Calculated properties

| compound | system | method | remark | mean adsorption energy per H atom (H taken from gaseous ½ H2, negative if exothermic) [eV] |
|---|---|---|---|---|
| layer of atomic H on the Mo(110) surface | θ_H = 10.7 atoms/nm² | RPBE on rescaled rev-vdW-DF2 geometries | the same calculation in rev-vdW-DF2 missed its lab check on pure metals | -0.57 |
| a layer of atomic H on the Si-terminated C54-TiSi2(111) surface | axes a < b < c, 10.3 H atoms/nm² | r²SCAN+rVV10 on rescaled rev-vdW-DF2 geometries | the same calculation in rev-vdW-DF2 missed its lab check on pure metals; the clean surface is partly reconstructed; the layer reconstructs the surface, and other reconstructions may be lower | -0.20 |
| layer of atomic H on the Al-terminated RuAl(100) surface | θ_H = 9.8 atoms/nm² | BEEF-vdW on rescaled rev-vdW-DF2 geometries | the same calculation in rev-vdW-DF2 missed its lab check on pure metals | -0.06 |
| layer of atomic H on the Cu(111) surface | θ_H = 15.8 atoms/nm² | BEEF-vdW on rescaled rev-vdW-DF2 geometries | the same calculation in rev-vdW-DF2 missed its lab check on pure metals | 0.06 |
| layer of atomic H on the Al-terminated θ-CuAl2(001) surface | θ_H = 9.6 atoms/nm² | r²SCAN+rVV10 on rescaled rev-vdW-DF2 geometries | the same calculation in rev-vdW-DF2 missed its lab check on pure metals | -0.11 |
| a layer of atomic H on the Co/Si-terminated CoSi(100) surface | 10.3 H atoms/nm² | RPBE on rescaled rev-vdW-DF2 geometries | the same calculation in rev-vdW-DF2 missed its lab check on pure metals; the clean slab may be magnetic; metastable, as a structure with two adatoms bonded lies lower | -0.11 |
| layer of atomic H on the Si-terminated IrSi(011) surface | axes b < a < c, 10.2 H atoms/nm² | rev-vdW-DF2 | this method missed its lab check on pure metals | -0.51 |
| layer of atomic H on the stepped Ir(211) surface | θ_H = 9.6 atoms/nm² | BEEF-vdW on rescaled rev-vdW-DF2 geometries | the same calculation in rev-vdW-DF2 missed its lab check on pure metals | -0.45 |
| layer of atomic H on the Ru(0001) surface | θ_H = 10.5 atoms/nm² | RPBE on rescaled rev-vdW-DF2 geometries | the same calculation in rev-vdW-DF2 missed its lab check on pure metals; metastable, as a structure with another adatom moved lies lower | -0.41 |
| layer of atomic H on the Ru/Si-terminated CsCl-type RuSi(110) surface | θ_H = 9.6 atoms/nm² | rev-vdW-DF2 | this method missed its lab check on pure metals | -0.19 |